CaAl2As2 (calcium aluminum arsenide) in R-3m, no. 166, carriers: electrons, per-atom: 0.1 / r2SCAN meta-GGA / r2SCAN superconducting T_c for n-type doping of 0.1 electrons/atom: 0.3 K / anisotropic T_c at a doping of 0.1 electrons per atom (r2SCAN): 0.3 K / r2SCAN electron-phonon coupling constant λ at a doping of 0.1 electrons per atom: 0.35 / logarithmic average phonon frequency ω_log at a doping of 0.1 electrons per atom in r2SCAN: 16.1 meV
SmInS3 (samarium indium sulfide) in Pnma, no. 62, carriers: electrons, per-atom: 0.1 / r2SCAN meta-GGA / r2SCAN superconducting T_c for n-type doping of 0.1 electrons/atom: 16.0 K / anisotropic T_c at a doping of 0.1 electrons per atom (r2SCAN): 18.2 K / r2SCAN electron-phonon coupling constant λ at a doping of 0.1 electrons per atom: 1.26 / logarithmic average phonon frequency ω_log at a doping of 0.1 electrons per atom in r2SCAN: 13.8 meV
BeGeAs2 in I-42d, no. 122, carriers: electrons, per-atom: 0.1 / r2SCAN meta-GGA / r2SCAN superconducting T_c for n-type doping of 0.1 electrons/atom: 11.0 K / anisotropic T_c at a doping of 0.1 electrons per atom (r2SCAN): 11.3 K / r2SCAN electron-phonon coupling constant λ at a doping of 0.1 electrons per atom: 1.03 / logarithmic average phonon frequency ω_log at a doping of 0.1 electrons per atom in r2SCAN: 13.1 meV
β-arsenic telluride in R-3m, no. 166, carriers: electrons, per-atom: 0.1 / r2SCAN meta-GGA (remark: the doped crystal may be unstable) / r2SCAN superconducting T_c for n-type doping of 0.1 electrons/atom: 15.7 K / anisotropic T_c at a doping of 0.1 electrons per atom (r2SCAN): 16.3 K / r2SCAN electron-phonon coupling constant λ at a doping of 0.1 electrons per atom: 2.03 / logarithmic average phonon frequency ω_log at a doping of 0.1 electrons per atom in r2SCAN: 7.6 meV
LaTeCl in P4/nmm, no. 129, carriers: electrons, per-atom: 0.1 / r2SCAN meta-GGA / r2SCAN superconducting T_c for n-type doping of 0.1 electrons/atom: 0.0 K / anisotropic T_c at a doping of 0.1 electrons per atom (r2SCAN): 0.0 K / r2SCAN electron-phonon coupling constant λ at a doping of 0.1 electrons per atom: 0.23 / logarithmic average phonon frequency ω_log at a doping of 0.1 electrons per atom in r2SCAN: 10.1 meV
MgZnGe2As4 in I-4, carriers: electrons, per-atom: 0.1 / r2SCAN meta-GGA / r2SCAN superconducting T_c for n-type doping of 0.1 electrons/atom: 12.5 K / anisotropic T_c at a doping of 0.1 electrons per atom (r2SCAN): 12.9 K / r2SCAN electron-phonon coupling constant λ at a doping of 0.1 electrons per atom: 2.10 / logarithmic average phonon frequency ω_log at a doping of 0.1 electrons per atom in r2SCAN: 5.7 meV